Crystal & Symmetry & Case & Method & Remark & Result \\
\hline
Hf-Ga-Al compound Hf$_{2}$GaAl$_{3}$ & R$\bar{3}$m & point defect Al$_\text{Hf}$[0], 24-atom cell, μ$_{i}$ = μ$_{i}$(pure element) & TM & doubtful: it includes the strain energy of another functional's geometry & defect formation energy 1.88 eV \\
Hf-Ag-Zn compound HfAgZn & P$\bar{6}$m2 & (11$\bar{2}$0) face, film thickness 9.0 Å & PBEsol & - & surface energy 1.76 J/m² \\
BaMgAsH & P4/nmm & point defect H$_\text{i}$[0], 32 atoms per supercell & r²SCAN & - & largest shift of a host atom 0.123 Å \\
ZrTeS$_{4}$ & P2/m & atomically thin sheet, number of layers: 3 & HSE06+D3 & - & mean distance to the nearest neighbour 2.575 Å; height between the outermost atoms 14.99 Å; mean spacing of the layers 6.031 Å \\
Ba$_{4}$FeCuO$_{4}$F$_{4}$ & Cmmm & - & SevenNet-l3i5 (machine-learned potential) & - & volume 16.9 Å³ per atom \\
vanadium platinum sulfide VPtS$_{4}$ & C2/m & - & rVV10 & - & volume 18.8 Å³ per atom \\
nickel silicide NiSi$_{2}$ & - & slab cut parallel to the (311) plane, ≈15 Å thick, Si → Ge substitution at the outermost Si sites & PBEsol & - & mean distance to the nearest neighbour 2.291 Å; height between the outermost atoms 13.87 Å; distance from a replaced site to the nearest atom of the rest of the film 2.411 Å \\
Y-Pd-Ag-Al compound Y$_{2}$Pd$_{3}$AgAl$_{4}$ & C222 & - & HSE06 & - & density of states within about 0.4 eV of the Fermi level 0.488 states/eV per atom \\